According to HSE06, Ca2TiO4 (space group P4122) has a volume per atom of 13.6 Å^3/atom. According to revPBE0, Al6Se5S (space group P3m1) (at 0.5 GPa) has a calculated VBM–CBM gap of 2.66 eV. According to LDA, SnSc4GeSe2 (space group P2/m) has a formation enthalpy of -1.25 eV/atom. At the MS-PBEl level, Zn4Pb4Se7Te (space group P3m1) (remark: doubtful: it includes the strain energy of another functional's geometry) shows a formation enthalpy of -0.42 eV/atom.